Simulation summary

m-HfO₂, Ti_Hf-S_O, charge +1, spin 1/2, on the O site with 3 Hf at a mean 2.08 Å, about C1 symmetry, nucleus: S with 1 O at 2.27 Å, 1 Ti at 2.32 Å and 3 Hf at 2.49 to 2.87 Å, part of the defect and with the most spin by r2SCAN on HSE06 geometries (remark: this charge is never the stable one) -> ³³S nuclear quadrupole coupling constant -30.0 MHz, Voronoi spin population of the atom 0.494 electrons